WC gives sulfur incorporated on the tellurium sublattice (STe) (site 2 of 2) in hexagonal ScTe (scandium monotelluride) (P63/mmc, hexagonal) (dopant: S, 25%) (remark: doubtful: the average over energy may be far from the value at the Fermi level itself, and can even change the other way) a density of states within about 0.4 eV of the Fermi energy of 0.733 states/eV per atom.

r2SCAN+D3(BJ) gives the (010) facet of orthorhombic NaC (sodium carbide) (Immm, orthorhombic) (8.1 Å thin film) a surface formation energy of 0.69 J/m².